Computed values

| compound | symmetry | functional | formation energy from the elements [eV/atom] |
|---|---|---|---|
| Si9Sb | P-3m1 | r2SCAN+rVV10 | 0.03 |